Computed values

Crystal	Space group	Case	Theory	Remark	Result
the gas-phase abstraction Mo(PhMe)2 + H → Mo(cyclo[C(CH2)CHCHCHCHCH])(PhMe) + H2	-	-	transition-state theory with Eckart tunneling on ωB97M-V//ωB97X-D3(BJ)	not checked against measurements	log10(k<sub>∞</sub>/cm³ molecule⁻¹ s⁻¹) at 100 °C -14.7; log10(k<sub>∞</sub>/cm³ molecule⁻¹ s⁻¹) at 200 °C -13.9; log10(k<sub>∞</sub>/cm³ molecule⁻¹ s⁻¹) at 300 °C -13.3; log10(k<sub>∞</sub>/cm³ molecule⁻¹ s⁻¹) at 400 °C -12.9
monoclinic HfO<sub>2</sub>	P2<sub>1</sub>/c, no. 14	defect pair of Ba incorporated on the Hf sublattice and a H interstitial, ground-state structure at each charge state q	DD-r2SCAN	not checked against measurements	lowest principal elastic dipole moment at charge -1 and E<sub>F</sub> = E<sub>v</sub> (positive sign: defect expands the lattice) 17.4 eV; intermediate principal component of the defect elastic dipole in charge state -1, Fermi energy at the valence-band maximum, positive for a defect that expands the host 31.4 eV; largest elastic dipole eigenvalue at charge -1, Fermi energy at the valence-band maximum (positive if the lattice expands) 35.9 eV
a single Pd adatom on Rh(100)	-	-	r2SCAN+rVV10	the program warned about an electronic state	shortest distance to an Rh atom at the most stable adsorption site 2.61 Å; vertical distance above the outermost atom of the clean surface, at the minimum-energy site 1.78 Å; Bader charge in the most favourable adsorption site -0.07 e; abs(m<sub>s</sub>) of the adatom from Hirshfeld partitioning, lowest-energy adsorption site 0.00 μB
TiN(001)/amorphous Ta<sub>2</sub>O<sub>5</sub>/TiN(001) with an excess of 5.2 O atoms nm⁻²	-	Ti atom (bonded to 5 N at 1.93 to 2.13 Å; 2.2 Å from the defect's centre; in the electrode's outer plane) at an O vacancy (1.9 Å into the amorphous Ta2O5 from the electrode's outer plane) in a stack	PBEsol ΔSCF on r2SCAN geometries	atoms' shifts narrowly missed their lab check; one small model of the interface; a lower structure may be missing	Ti 2p3/2 core-electron binding energy (CEBE) from the Fermi level, with one-line calibration to experiment 455.92 eV; Ti 2p binding energy shift with respect to the average peak position within the electrode without the defect 0.42 eV; initial-state (IS) core-level shift ΔE<sub>IS</sub> of Ti 2p, with the mean binding energy inside the electrode of the defect-free system taken as zero 0.36 eV; total minus initial-state Ti 2p core-level shift, both measured from the mean line inside the electrode in the defect-free model 0.06 eV